DFT results

formula  functional  remark  result
β-AlIn0.5Ga0.5O3/β-Al0.25In0.5Ga1.25O3 on β-Ga2O3(010)  a dielectric-dependent hybrid with spin–orbit coupling  this method failed a lab check: barrier for holes  valence band lineup (first layer measured from the second layer) -0.194 eV
Sr3SiO(100) [Pnma] on GaAs(110) [F-43m]  r2SCAN+rVV10  -  work of separation W_sep 0.852 J/m2; shortest distance across the interface 2.43 angstrom; potential step due to the interface dipole -2.15 eV
IrO2(110)/1L-TiS3 junction  r2SCAN+rVV10 with HSE06 band edges  the sheet didn't stay whole; this method failed a lab check: a barrier's change between two contacts, against spectra  electron injection barrier 0.132 eV; hole injection barrier 0.983 eV
Pt(111) [Fm-3m] on Na4OI2(001) [I4/mmm]  r2SCAN+rVV10  -  shortest distance across the interface 2.77 angstrom; potential step due to the interface dipole 1.89 eV
1L-ZrS3/1L-SnSe2  HSE06 with r2SCAN's spin-orbit shift  -  calculated bandgap of the bottom layer 1.45 eV; calculated bandgap of the top layer 2.01 eV
RbH(100) [Fm-3m] on ZnTe(100) [F-43m]  r2SCAN+rVV10  -  work of separation W_sep 0.712 J/m2; shortest distance across the interface 1.68 angstrom; potential step due to the interface dipole -2.69 eV
Ta2Se/1L-phosphorene junction  r2SCAN+rVV10  -  energy per unit area to separate the interface into unrelaxed slabs 0.362 J/m2; vertical distance between the monolayer and the surface 3.33 angstrom; WF of the contact 3.76 eV; E_vac(with sheet) − E_vac(without sheet) 0.514 eV
NiGe(001) [Pnma]/GdTaO4(001) [P2/c] Schottky contact, lattice match 2  r2SCAN+rVV10 with HSE06 band edges  this method failed a lab check: a barrier's change between two metals on one substrate; 4f levels left out  electron injection barrier 0.980 eV; hole injection barrier 4.62 eV